We ran PBEsol ΔSCF on r²SCAN geometries on C on S's site next to F on S's site in 2H-MoS2 (space group P63/mmc) (2H polytype, at the measured lattice, charge -1, atom: Mo with 1 C at 1.99 Å, 1 F at 2.23 Å and 4 S at 2.39 to 2.40 Å, 2.0 Å from the defect) (remark: such values missed their lab check, which had only other elements) and found that its Mo 3d core-electron binding energy shift (ΔCEBE) relative to the pristine lattice is -0.36 eV.